DFT results

| Formula | Space group | Case | Functional | Density of states within about 0.2 eV of the Fermi level [states/eV per atom] |
|---|---|---|---|---|
| HfTi2Ge2 | P4/mbm | (101) surface, 12.2 Å film | optPBE-vdW | 0.903 |